DFT results

## LiIr5Be6 in Immm
DFT (r2SCAN) results
interband ε2 at 0.5 eV: 69
interband ε2 at 0.75 eV: 39
interband ε2 at 1 eV: 30
interband ε2 at 1.25 eV: 21
interband ε2 at 1.5 eV: 17
interband ε2 at 2 eV: 15

## monoclinic yttrium aluminum silicide Y3Al2Si4 in C2/m
DFT (r2SCAN) results
interband ε2 at 0.5 eV: 73
interband ε2 at 0.75 eV: 51
interband ε2 at 1 eV: 41
interband ε2 at 1.25 eV: 35
interband ε2 at 1.5 eV: 31
interband ε2 at 2 eV: 22

## orthorhombic V-W-Cr compound V4WCr3 in Pmmm
DFT (r2SCAN) results
interband ε2 at 3 eV: 28
interband ε2 at 5 eV: 11

## SrCaMg2Sn2 in P3m1
DFT (r2SCAN) results
interband ε2 at 0.5 eV: 0.68
interband ε2 at 0.75 eV: 0.41
interband ε2 at 1 eV: 0.78
interband ε2 at 1.25 eV: 6.4
interband ε2 at 1.5 eV: 11
interband ε2 at 2 eV: 39

## Ba2Pt5Si4 in C2/m
DFT (r2SCAN) results
interband ε2 at 3 eV: 10
interband ε2 at 5 eV: 6.5

## ScPt5Ge in P4/mmm
DFT (r2SCAN) results
interband ε2 at 3 eV: 20
interband ε2 at 5 eV: 9.9

## tetragonal Ta-Ni-Al compound TaNi9Al2 in P4/mmm
DFT (r2SCAN) results
interband ε2 at 3 eV: 16
interband ε2 at 5 eV: 7.8

## monoclinic Sn6SbAs2Te3 in C2/m
r²SCAN+rVV10 results
interband ε2 at 3 eV: 13
interband ε2 at 5 eV: 2.9

## tetragonal Ti-V-Rh compound TiV2Rh9 in P4/mmm
DFT (r2SCAN) results
interband ε2 at 0.5 eV: 39
interband ε2 at 0.75 eV: 52
interband ε2 at 1 eV: 69
interband ε2 at 1.25 eV: 67
interband ε2 at 1.5 eV: 69
interband ε2 at 2 eV: 65

## rhombohedral barium platinum indium arsenide Ba2Pt6InAs in R-3m
DFT (r2SCAN) results
interband ε2 at 3 eV: 11
interband ε2 at 5 eV: 5.6

## rhombohedral Sc-Au-Zn-Ga compound Sc4Au2ZnGa in R-3m
DFT (r2SCAN) results
interband ε2 at 0.5 eV: 25
interband ε2 at 0.75 eV: 9.6
interband ε2 at 1 eV: 10
interband ε2 at 1.25 eV: 11
interband ε2 at 1.5 eV: 9.5
interband ε2 at 2 eV: 12

## LaNiAl in P21/c
DFT (r2SCAN) results
interband ε2 at 0.5 eV: 59
interband ε2 at 0.75 eV: 43
interband ε2 at 1 eV: 37
interband ε2 at 1.25 eV: 27
interband ε2 at 1.5 eV: 21
interband ε2 at 2 eV: 20